{"formula": "Zr₄CN₃", "sg": "Amm2", "xc": "DFT-LDA", "E_form [eV/atom]": -1.40}
{"formula": "lithium orthoniobate", "sg": "I4/mmm", "case": "under biaxial strain of +0.75% in the (110) plane", "xc": "r2SCAN meta-GGA", "unit-cell parameter a [angstrom]": 4.114, "unit-cell parameter c [angstrom]": 8.517, "mass per unit volume [g/cc]": 4.095, "mean distance to the closest neighbouring atom [angstrom]": 2.005, "d_min(O–first shell) [angstrom]": 1.911, "largest O–ligand distance in the first coordination shell [angstrom]": 2.348}
{"formula": "AgCuSc2Se4", "sg": "I-42m", "case": "+1.5% uniaxial strain along [001]", "xc": "r2SCAN meta-GGA", "remark": "without LO-TO splitting", "highest phonon wavenumber at q = 0 (without LO–TO splitting) [cm-1]": 273}
{"formula": "SrHOBr", "sg": "P6₃mc", "xc": "r2SCAN meta-GGA", "volume per atom [Å3/atom]": 20.2}